Calculated properties

Calculations on TeSe2 (space group C2) (light: 520, lifetime: 1, gap: G0W0, bands: semilocal) with a photovoltaic cell's simulation (drift-diffusion, with G0W0's gap and AMSET on r2SCAN's bands) yield a ηPV (520 nm laser illumination) of 24.5 %, an open-circuit voltage (VOC) at a laser wavelength of 520 nm of 0.74 V, a short-circuit responsivity under a 520 nm laser of 419 mA/W and a PV cell fill factor under monochromatic laser light at 520 nm of 79 %.